Simulation summary

Crystal; Space group; Functional; Energy of formation [eV per atom]
hexagonal Al2NbTiZr2; #187; r²SCAN; -0.34